Computed values

Crystal & Symmetry & Functional & Result \\
\hline
CsRbIn2Cl4 & P2/m, No. 10 & r2SCAN+rVV10 & abs(CQ) for Rb 3.76 MHz; highest ν_NQR(Rb) 2.03 MHz \\
Sc2TiNi3 & Immm, No. 71 & r²SCAN & abs(CQ) for Ti 14.0 MHz; highest ν_NQR(Ti) 2.92 MHz \\
SrPtAs & P-6m2, No. 187 & r²SCAN & abs(CQ) for As 61.6 MHz; highest ν_NQR(As) 30.8 MHz \\
MgZn4Ga4 & I4/mmm, No. 139 & r²SCAN & abs(CQ) for Zn 2.57 MHz; highest ν_NQR(Zn) 0.759 MHz; principal component of the electric field gradient at the gallium site -2.12 ×10²¹ V/m²; Ga quadrupolar asymmetry parameter ηQ 0.76; abs(CQ) for Ga 8.77 MHz; highest ν_NQR(Ga) 4.79 MHz \\